Calculated properties

Si(001)-2×1 with all other surface sites capped by H, band of the symmetric As-H stretch of AsH2 bonded to Ge (one mode per cell) at the reacting site after the step AsH3(g) → AsH2* + H* (at the two atoms of one dimer (bare Ge and bare Ge)), cell area 2.4 nm²
functional: rev-vdW-DF2
remark: not checked against measurements; the product may have lower forms
infrared intensity (per cell, field normal to the surface): 0.0 km/mol

amorphous SiO2 with 4.1 OH/nm², band of the rock of CH2 bonded to C and N (mixed with the rock of CH3 bonded to C; the lower in wavenumber of 2 such; 3 modes per cell) at the reacting site before the step O-H* + O-Hf(NEtMe)3* → (O)2Hf(NEtMe)2* + HNEtMe (earlier: Hf(NEtMe)4 binds at O-H and loses NEtMe as HNEtMe), cell area 1.5 nm²
functional: r2SCAN+rVV10
remark: not checked against measurements; one small patch, and a learned potential made the glass
infrared intensity (per cell, field normal to the surface): 1.8 km/mol